Simulation summary

Compound; Space group; Case; Theory; Remark; ΔE_sub [eV]
post-perovskite MgSiO₃; -; Ni_Si, substitution level 1/6; DFT-PBEsol; doubtful: two programs disagree under PBEsol; 5.89
Au3AgSn3; R-3; Cd substituting for Ag, 1 in 4; DFT-r2SCAN; -; -0.10
Sr5InGa5; P-6m2; La substituting for Sr (5-fold site), 1 in 15; optB88-vdW; doubtful: it includes the strain energy of another functional's geometry; -0.16
ZrS₂; #186; Cl_S (site 1 of 2), substitution level 1/16; DFT (LDA); doubtful: it includes the strain energy of another functional's geometry; -0.55
K2HfH6; P-62m; Cs substituting for K, 1 in 12; WC; doubtful: it includes the strain energy of another functional's geometry; 0.47
Rb₂NbCl₆; #225; Bi_Nb, substitution level 1/4; PET-OMat-S (machine-learned potential); -; 1.19
Cd₂HgS₃; #1; Cu_Cd (site 2 of 3), substitution level 1/12; PET-OMat-S (machine-learned potential); -; 1.27
A15 V₃Ge; #223; Re_V, substitution level 1/24; DFT-HSE06; -; -0.54
Ca₄BiTe₂Br; #139; As_Bi, substitution level 1/5; DFT-r2SCAN; -; -1.00
RhPCl₂; -; Si_P in a sheet, substitution level 1/9; MS1; doubtful: it includes the strain energy of another functional's geometry; 1.27
Mg3Ir2CuIn3; P-62m; Li substituting for Mg, 1 in 9; TM; doubtful: it includes the strain energy of another functional's geometry; 0.31
Ba2LaRhO6; Fm-3m; N substituting for O, 1 in 18; MACE-MPA-0 (machine-learned potential); -; 4.10
Cs₂LiPO₄; #36; Na_Li, substitution level 1/4; PET-OMat-S+D3(BJ) (machine-learned potential); -; 0.87
Zr₄CN₃; #2; Cl_C, substitution level 1/4; r2SCAN+rVV10; doubtful: it includes the strain energy of another functional's geometry; 1.88
EuCoGe3; I4mm; Al substituting for Ge (6-fold site), 1 in 15; DFT-HSE06; doubtful: it includes the strain energy of another functional's geometry; 0.07
NiB; #15; Ga_B, substitution level 1/16; DFT-HSE06; -; 1.68
CdZn₃S₄; #115; Ga_Zn (site 1 of 2), substitution level 1/12; DFT-PBEsol; -; 1.35
TaAs; I41md; Pb substituting for As, 1 in 18; DFT-r2SCAN; -; 3.51
Pt9ZnIn2; P4/mmm; Ga substituting for In, 1 in 4; PET-OMAD-S (machine-learned potential); -; -0.26
Ca₂IrNi₄Sb₃; #21; As_Sb (4-fold site), substitution level 1/9; DFT-r2SCAN; -; -0.16
SnGe₁₂Si₃; #6; P_Ge (site 9 of 12), substitution level 1/24; DFT-HSE06; -; 0.70
NbWMo₆; #123; Bi_W, substitution level 1/4; DFT-PBEsol; doubtful; 2.23
In8As5Sb3; Pm; Ga substituting for In (site 8 of 8), 1 in 16; DFT-r2SCAN; -; 0.10
orthorhombic perovskite ZnGeO₃; -; In_Zn, substitution level 1/8; vdW-DF; doubtful: it includes the strain energy of another functional's geometry; 0.75
wurtzite GaAs; #186; In_Ga, substitution level 1/18; DFT-r2SCAN; -; 0.29
ReSeTe; -; S_Se (site 1 of 2) in a sheet, substitution level 1/12; PET-MAD-S 1.6 (machine-learned potential); -; -0.40
YAu₄Zn₃; #166; Sc_Y, substitution level 1/4; DFT-HSE06; -; 0.56
β1-Cu₃Al; -; Ru_Al, substitution level 1/8; r2SCAN+SOC; -; 2.01
stannite Cu₂ZnSnSe₄; -; Li_Cu, substitution level 1/10; r2SCAN+SOC; -; -1.84
beta-B₃Si; -; Ni_Si (site 1 of 2), substitution level 1/8; DFT-HSE06; -; 1.98
IrCo₂Ga; #216; Mn_Co (next to 4 Co and 4 Ir), substitution level 1/16; PET-OMat-S (machine-learned potential); -; -0.80
Sr₅Ga₂Bi; #69; Al_Ga, substitution level 1/8; rev-vdW-DF2; doubtful: it includes the strain energy of another functional's geometry; 0.50